First-principles data

When O7P2Si in P21/c, No. 14 is calculated with r²SCAN, the m_e* (18° from [001]) is 0.44 m₀, the b-axis electron effective mass is 0.53 m₀ and the electron effective mass at 18° from the normal to the bc plane is 0.57 m₀.

When GeMoO6Sn in P42nm, No. 102 is calculated with r²SCAN, the size of the spin moment per molybdenum atom with spin-orbit interaction included is 1.06 Bohr magnetons.

We ran r2SCAN+rVV10 on BiCu in Pmma, No. 51 and found that its incompressibility is 48 GPa.

We ran r2SCAN+U on Ca2CoO6Te in P21/c, No. 14 and found that its average partial charge on calcium by Bader partitioning is 1.61 e, its average partial charge on cobalt by Bader partitioning is 1.45 e, its average partial charge on tellurium by Bader partitioning is 3.41 e and its average partial charge on oxygen by Bader partitioning is -1.35 e.

When La2PtSe in P63/mmc, No. 194 is calculated with r2SCAN+rVV10, the ρλ along the worst axis is 258 ×10⁻¹⁶ Ω m².

When full-Heusler FeRh2Sn in Fm-3m, No. 225 is calculated with r²SCAN, the total DOS at the Fermi energy calculated with SOC is 0.51 per eV per atom.

We ran r2SCAN+rVV10 on CeCsFS2 in P21/m, No. 11 and found that its zz component of the Cs electric-field-gradient tensor in its principal axis system is -3.72 ×10²¹ V/m², its Cs-site field-gradient asymmetry parameter is 0.03, its Cs quadrupolar coupling magnitude is 0.308 MHz, its Cs NQR frequency ν_NQR (highest line) is 0.066 MHz, its zz component of the Ce electric-field-gradient tensor in its principal axis system is 10.4 ×10²¹ V/m² and its Ce-site field-gradient asymmetry parameter is 0.18.

When GaGe3HfSc in Amm2, No. 38 is calculated with r²SCAN, the DOS(E_F) is 0.37 per eV per atom.